First-principles data

[DFT (PBEsol)] YB in P2₁/m: V/N = 18 A^3/atom
[PET-MAD-S 1.6 (machine-learned potential)] PtRh in P4/mmm: V/N = 15 A^3/atom